{"formula": "trigonal TlPt2S3", "sg": "P-3m1, trigonal", "case": "n-type carriers", "xc": "HSE06 + spin-orbit coupling", "(S²σ/τ)_max at T = 300 K [×10¹⁰ W/(m K² s)]": 30, "(S²σ/τ)_max at T = 600 K [×10¹⁰ W/(m K² s)]": 61, "(S²σ/τ)_max at T = 900 K [×10¹⁰ W/(m K² s)]": 76}
{"formula": "post-perovskite MgSiO3", "xc": "DFT (r2SCAN)", "formation energy [eV/atom]": -2.82, "lab value": "MgSiO3 (orthoenstatite, Pbca): formation enthalpy = -1546 kJ/mol (298 K)"}
{"formula": "C14 Laves phase TaCo2", "xc": "DFT (r2SCAN)", "D(EF) with spin-orbit interaction [per eV per atom]": 1.17, "atomization energy per atom with SOC [eV/atom]": 5.69}
{"formula": "GaAlSb2", "sg": "R3m", "xc": "r²SCAN and r²SCAN+rVV10", "highest longitudinal-optic (LO) polar mode frequency [cm-1]": 332}